Computed values

Calculations on the (001) surface of inverse trirutile Cr2WO6 in P42/mnm (ending in CrO2 over WO2, from the bulk band edges) with DFT-HSE06 yield an electron affinity of 2.5 eV.
With DFT-r2SCAN, we obtain for the Mg2InSbO6 (11-20) surface in R3, rhombohedral (top layer O, then O and O, from the bulk band edges) an electron affinity of 4.9 eV.
Calculations on the (100) surface of Cs2WS4 in Pnma (ending in CsS over CsS2, from the bulk band edges) with DFT-HSE06 yield an electron affinity of 2.6 eV.
With DFT-r2SCAN, we obtain for the K4Ti3S14 (11-1) surface in C2/c, monoclinic (top layer K, then S, from the bulk band edges) an electron affinity of 2.5 eV.
Calculations on the (010) surface of MgCdTe2 in Pmn21 (ending in CdTe over CdTe, from the bulk band edges) with DFT-HSE06 yield an electron affinity of 3.6 eV.
Calculations on the double perovskite Y2NiMnO6 (111) surface (top layer 3 O, then O, from the bulk band edges) with r2SCAN+U yield an electron affinity of 4.4 eV.
Calculations on the (001) surface of Sr3MoN4 in C2/c (ending in Sr over N, from the bulk band edges) with DFT-HSE06 yield an electron affinity of 0.6 eV.
With DFT-HSE06, we obtain for the BaSr3Ti4O12 (001) surface in P4/mmm, tetragonal (top layer TiO2, then SrO, TiO2, SrO, TiO2 and SrO, from the bulk band edges) an electron affinity of 3.9 eV.